DFT results

Compound, Case, Functional, d(In–C) of the breaking bond [Å], MBO of the breaking In–C bond, d(H–O) of the breaking bond [Å], MBO of the breaking H–O bond, Bond-forming In···O distance [Å], Mayer bond order (MBO) of the In–O bond being formed
"protolysis transition state (In(CH3)3 + CH3C(O)OH → In(CH3C(O)O)(CH3)2 + CH4, gas phase)", on the singlet potential energy surface, ωB97X-D3(BJ), 2.35, 0.56, 1.20, 0.50, 2.22, 0.41